## YScTe (P4/nmm), (100) surface, 8.4 Å film
DFT-r2SCAN results
density of states within about 0.2 eV of the Fermi level: 0.922 states/eV per atom

## Ca2Pt4AgGa3 (P-4m2), neutral Ca interstitial, 40-atom cell, from the pure elements
TM results
remark: doubtful: it includes the strain energy of another functional's geometry
formation energy: 1.03 eV

## Pt6AuIn (P4/mmm), neutral C interstitial, 32-atom cell, from the pure elements
DFT-PBEsol results
remark: doubtful
formation energy: 1.50 eV

## YSc2Hf3N6 (C2/m)
DFT-r2SCAN results
lattice constant a: 5.593 Å
lattice constant b: 9.687 Å
lattice constant c: 5.620 Å

## Sn2GeSe4 (C2/m)
DFT (LDA) results
density of states within about 0.4 eV of the Fermi level: 0.334 states/eV per atom
shear modulus (Hill average): 18.67 GPa
Young's modulus (Hill average): 49.88 GPa
highest zone-centre vibration of the computed cell: 206.2 cm⁻¹
Poisson's ratio (Hill average): 0.336
longitudinal speed of sound in a polycrystal: 3.551 km/s

## TiNb2Ge2 (P4/mbm), neutral Nb vacancy defect, 30-atom cell, from the pure elements
DFT-PBEsol results
formation energy: 2.55 eV

## Hf3Zr3CN3 (Cm), neutral Zr-on-Hf antisite (next to 3 C and 3 N), 30-atom cell, from the pure elements
DFT-PBEsol results
formation energy: 0.02 eV

## Ta5C2N3 (Cm), neutral Ta vacancy defect (site 1 of 5), 30-atom cell, from the pure elements
DFT-PBEsol results
formation energy: 4.22 eV

## Ti2Pt3Zn (C2/m)
DFT-r2SCAN results
formation energy: -0.92 eV/atom

## Y4SeS2 (R-3m)
DFT-PBEsol results
density of states within about 0.2 eV of the Fermi level: 0.563 states/eV per atom
shear modulus (Hill average): 37.90 GPa
Young's modulus (Hill average): 97.90 GPa
elastic constant C11: 138.4 GPa
elastic constant C12: 32.90 GPa
elastic constant C13: 59.09 GPa

## Hf2V2C3 (C2/m), substitutional Zr on the Hf site, 1 in 10
AM05 results
remark: doubtful: it includes the strain energy of another functional's geometry
substitution energy: 0.16 eV

## Pd6AuCu2Sn3 (Pmmm), neutral Cu-on-Sn antisite (next to 2 Au, 2 Cu and 8 Pd), 24-atom cell, from the pure elements
DFT-r2SCAN results
formation energy: 0.48 eV

## EuGa (001) surface (C2/m), 5.2 Å film
HISS results
density of states within about 0.2 eV of the Fermi level: 0.575 states/eV per atom
spin polarisation near the Fermi level: -35.37 %
largest spin moment on one atom: 7.084 μB

## Pb8SSe7 (Pmmm), neutral S interstitial, 32-atom cell, from the pure elements
DFT (LDA) results
remark: doubtful: it includes the strain energy of another functional's geometry
formation energy: 0.48 eV

## Cr3CoTe4Br4 (P1)
optB88-vdW results
largest spin moment on one atom: 3.138 μB

## Nb2CSe2 (P-3m1), neutral C interstitial, 35-atom cell, from the pure elements
DFT-HSE06 results
remark: doubtful: it includes the strain energy of another functional's geometry
formation energy: 3.78 eV